Calculations on the Ta–N complex (Ta_Zr–N_O) in monoclinic O2Zr (charge -1, spin 1/2, on the O site with 4 Zr at a mean 2.21 Å, about C1 symmetry, nucleus: Zr with 7 O at 2.05 to 2.29 Å, 3.48 Å from the atom with the most spin) with PBEsol on HSE06 geometries (remark: hardly checked against measurements for such a metal; the isotropic part lacks core polarization) yield an axial hyperfine parameter b of ⁹¹Zr (defined by A∥ = a + 2b) of 0.72 MHz.